First-principles data

sudovikovite (PtSe2) by DFT (LDA) => density of states within about 0.4 eV of the Fermi energy 0.257 states/eV per atom
Nb3Pd2 (I4/mmm) by DFT-HSE06 => density of states within about 0.4 eV of the Fermi energy 0.601 states/eV per atom
Mn4TaTi (F-43m), vanadium on the Mn site, 1 out of 16 by DFT-PBEsol => density of states within about 0.4 eV of the Fermi energy 1.331 states/eV per atom, DOS spin polarization near E_F 9.02 %, net μ_spin per cell 7.363 μB, highest spin moment of any atom 0.620 μB
Zr5Ir3 (P63/mcm), Ru substituting for Ir, 1 in 12 by BEEF-vdW => density of states within about 0.4 eV of the Fermi energy 0.886 states/eV per atom
Al4Fe3 (I4/mmm) by DFT-r2SCAN => density of states within about 0.4 eV of the Fermi energy 0.575 states/eV per atom, DOS spin polarization near E_F -31.91 %, highest spin moment of any atom 2.262 μB
AlNNbTi (P-6m2), neutral N-site vacancy (V_{N}), 32-atom supercell by HSE03 => density of states within about 0.4 eV of the Fermi energy 0.384 states/eV per atom
Al2Co3Mn (P4/mmm), Hg on the Al site (Hg_{Al}), 1 out of 8 by DFT-HSE06 => density of states within about 0.4 eV of the Fermi energy 0.285 states/eV per atom, DOS spin polarization near E_F -12.20 %, net μ_spin per cell 28.89 μB, highest spin moment of any atom 3.721 μB
ScHfZr6 (P-6m2) by DFT-HSE06 => density of states within about 0.4 eV of the Fermi energy 0.584 states/eV per atom
As2PSc4Se (P4/mmm) by DFT-r2SCAN => density of states within about 0.4 eV of the Fermi energy 0.244 states/eV per atom, Hill-averaged shear modulus G_H 65.25 GPa, VRH-averaged elastic modulus E 159.4 GPa, energy of mixing ΔE_mix (reference states: Sc4As3Se and Sc4P3Se, both in space group Pm-3m) 5.629 meV atom⁻¹, VRH Poisson's ratio 0.222, longitudinal sound velocity v_l (polycrystalline) 6.320 km s⁻¹
CGe5Si5Sn (Cm) by DFT (LDA) => density of states within about 0.4 eV of the Fermi energy 0.091 states/eV per atom
Ba2MgSi4Zn3 (P-4m2) by DFT-PBEsol => density of states within about 0.4 eV of the Fermi energy 0.243 states/eV per atom
Hf2PdH2 (I4/mmm), neutral H vacancy, 25-atom cell by optB88-vdW => density of states within about 0.4 eV of the Fermi energy 0.629 states/eV per atom
Al3IrPt2 (I4/mmm) by DFT-r2SCAN => density of states within about 0.4 eV of the Fermi energy 0.210 states/eV per atom
ordered Hf1.5Zr0.5Rh (P4mm), Ti on the Hf site (Ti_{Hf}) (next to 5 Hf, 4 Rh and 4 Zr), 1 out of 12 by GAM => density of states within about 0.4 eV of the Fermi energy 0.853 states/eV per atom
Al3CoCuHf3Rh (P-6), neutral Al antisite on the Hf site (Al_{Hf}), 27-atom supercell by r2SCAN+SOC => density of states within about 0.4 eV of the Fermi energy 0.405 states/eV per atom
GaNi2Pt (I-4m2) by rev-vdW-DF2 => density of states within about 0.4 eV of the Fermi energy 1.178 states/eV per atom